Computed values

Task: estimate the DD-RSH-CAM result for O vacancy in orthorhombic LaInO3 [Pnma] (site 4c at 0.46 0.25 0.61) (remark: further charges may be stable).
Answer: transition level above valence band (+2/+1) 3.43 eV, transition level below conduction band (+2/+1) 1.85 eV, transition level above valence band (+1/0) 3.60 eV and transition level below conduction band (+1/0) 1.68 eV